crystal & symmetry & method & K$_{0}$ [GPa] \\
\hline
Ca2Au3Zn & Cm & r2SCAN & 71 \\
Fe3Ir5 & Cmmm & r2SCAN & 276 \\
B$_{2}$CaS$_{4}$ & Cc, #9 & r2SCAN & 37 \\
Y3Ni2Ge3 & Cmcm & r2SCAN & 102 \\
BNiO$_{4}$Sc & Pmc2$_{1}$, #26 & r²SCAN+U & 163 \\
O$_{5}$RhScSr$_{2}$ & Cmc2$_{1}$, #36 & r2SCAN & 98 \\
La2Pd4AlSn & P-3m1 & r2SCAN & 89 \\
KRe2O4F7 & P2/c & r²SCAN+rVV10 & 22 \\
MnRh5B2 & Immm & r2SCAN & 221 \\
DyOPZn & R-3m, #166 & r2SCAN & 111 \\
Rh$_{2}$Si$_{2}$Zr & P2$_{1}$/m, #11 & r2SCAN & 200 \\
AuOSY & P222$_{1}$, #17 & r2SCAN & 70 \\